Calculated properties

SnSi₅Ge₆ (space group P3m1, #156) was studied in LDA, where its heat of formation equals 0.06 eV per atom.

Al₂PSb (space group P3m1, #156) was studied in RPBE+D3 (remark: doubtful: it includes the strain energy of another functional's geometry), where its heat of formation equals -0.32 eV per atom.